First-principles data

zircon-type ytterbium orthovanadate, at 300 K by DFT-r2SCAN -> lattice thermal conductivity (kL) 5.1 W/m·K, lattice thermal conductivity κ_pure of isotopically pure material 5.2 W/m·K, κ_lat (grain size 100 nm) 4.0 W/m·K, lattice thermal diffusivity 2.1 mm²/s, ρc_v 2.41 MJ/(m³ K), specific-heat-weighted anharmonic phonon linewidth in percent of frequency 3.2
Ag2GaS3 (space group Cc, #9), at 300 K by DFT-r2SCAN (remark: metallic, and in good metals electrons carry most of the heat; the lattice part leaves out scattering by electrons, so may be too high) -> κL along a 1.2 W/m·K, κph ∥ b 1.1 W/m·K, lattice thermal conductivity κl in the c direction 1.4 W/m·K
InCr(BO3)2 (space group R-3, #148), at 600 K by r²SCAN+U -> lattice thermal conductivity (kL) 9.6 W/m·K, lattice thermal conductivity κ_pure of isotopically pure material 9.7 W/m·K, κ_lat (grain size 100 nm) 6.3 W/m·K, lattice thermal diffusivity 2.6 mm²/s, ρc_v 3.64 MJ/(m³ K), specific-heat-weighted anharmonic phonon linewidth in percent of frequency 1.6
YMoN3 (space group Pmc21, #26), at 300 K by DFT-r2SCAN -> lattice thermal conductivity (kL) 6.6 W/m·K, lattice thermal conductivity κ_pure of isotopically pure material 6.6 W/m·K, κ_lat (grain size 100 nm) 4.7 W/m·K, lattice thermal diffusivity 2.8 mm²/s, ρc_v 2.36 MJ/(m³ K), specific-heat-weighted anharmonic phonon linewidth in percent of frequency 2.0
Sc3RhO6 (space group R-3, #148), at 600 K by DFT-r2SCAN -> κL along a 7.8 W/m·K, κph ∥ b 7.8 W/m·K, lattice thermal conductivity κl in the c direction 7.2 W/m·K
SrCaSn2O6 (space group Pmn21, #31), at 300 K by DFT-r2SCAN -> κL along a 4.7 W/m·K, κph ∥ b 4.8 W/m·K, lattice thermal conductivity κl in the c direction 4.9 W/m·K
BiGeTe3 (space group P-31m, #162), at 600 K by r²SCAN+rVV10 -> lattice thermal conductivity (kL) 0.97 W/m·K, lattice thermal conductivity κ_pure of isotopically pure material 0.97 W/m·K, κ_lat (grain size 100 nm) 0.75 W/m·K, lattice thermal diffusivity 0.80 mm²/s, ρc_v 1.21 MJ/(m³ K), specific-heat-weighted anharmonic phonon linewidth in percent of frequency 3.9
cubic cadmium indium sulfide, at 600 K by DFT-r2SCAN -> lattice thermal conductivity (kL) 2.8 W/m·K, lattice thermal conductivity κ_pure of isotopically pure material 2.8 W/m·K, κ_lat (grain size 100 nm) 1.6 W/m·K, lattice thermal diffusivity 1.6 mm²/s, ρc_v 1.75 MJ/(m³ K), specific-heat-weighted anharmonic phonon linewidth in percent of frequency 5.3
SrAl2TeO6 (space group C2/c), at 300 K by DFT-r2SCAN -> κL along a 5.5 W/m·K, κph ∥ b 4.7 W/m·K, lattice thermal conductivity κl in the c direction 6.0 W/m·K
Al4SnO7 (space group Pmn21, #31), at 600 K by DFT-r2SCAN -> lattice thermal conductivity (kL) 4.1 W/m·K, lattice thermal conductivity κ_pure of isotopically pure material 4.1 W/m·K, κ_lat (grain size 100 nm) 3.0 W/m·K, lattice thermal diffusivity 1.5 mm²/s, ρc_v 2.71 MJ/(m³ K), specific-heat-weighted anharmonic phonon linewidth in percent of frequency 2.4
Ge8Se7S (space group P-1), at 300 K by r²SCAN+rVV10 -> lattice thermal conductivity (kL) 3.7 W/m·K, lattice thermal conductivity κ_pure of isotopically pure material 3.9 W/m·K, κ_lat (grain size 100 nm) 2.6 W/m·K, lattice thermal diffusivity 2.2 mm²/s, ρc_v 1.70 MJ/(m³ K), specific-heat-weighted anharmonic phonon linewidth in percent of frequency 0.90
BiScO4 (space group P2/c, #13), at 300 K by DFT-r2SCAN -> lattice thermal conductivity (kL) 11 W/m·K, lattice thermal conductivity κ_pure of isotopically pure material 11 W/m·K, κ_lat (grain size 100 nm) 6.4 W/m·K, lattice thermal diffusivity 4.5 mm²/s, ρc_v 2.55 MJ/(m³ K), specific-heat-weighted anharmonic phonon linewidth in percent of frequency 1.3
Cd4ZnO5 (space group R3m, #160), at 300 K by DFT-r2SCAN -> lattice thermal conductivity (kL) 6.7 W/m·K, lattice thermal conductivity κ_pure of isotopically pure material 6.8 W/m·K, κ_lat (grain size 100 nm) 5.1 W/m·K, lattice thermal diffusivity 2.9 mm²/s, ρc_v 2.28 MJ/(m³ K), specific-heat-weighted anharmonic phonon linewidth in percent of frequency 2.3
RbPSe2S (space group Immm, #71), at 300 K by r²SCAN+rVV10 -> lattice thermal conductivity (kL) 0.46 W/m·K, lattice thermal conductivity κ_pure of isotopically pure material 0.46 W/m·K, κ_lat (grain size 100 nm) 0.42 W/m·K, lattice thermal diffusivity 0.35 mm²/s, ρc_v 1.29 MJ/(m³ K), specific-heat-weighted anharmonic phonon linewidth in percent of frequency 7.9
CaZrO3 (space group Cmcm), at 300 K by DFT-r2SCAN -> κL along a 12 W/m·K, κph ∥ b 3.6 W/m·K, lattice thermal conductivity κl in the c direction 5.8 W/m·K; vs experimental value: CaZrO3 (Pnma): thermal conductivity 4.6 W/(m K) (commercial dielectric ceramic grade)
MgTiSiO5 (space group Cc, #9), at 300 K by DFT-r2SCAN -> lattice thermal conductivity (kL) 4.1 W/m·K, lattice thermal conductivity κ_pure of isotopically pure material 4.1 W/m·K, κ_lat (grain size 100 nm) 3.4 W/m·K, lattice thermal diffusivity 1.6 mm²/s, ρc_v 2.56 MJ/(m³ K), specific-heat-weighted anharmonic phonon linewidth in percent of frequency 3.4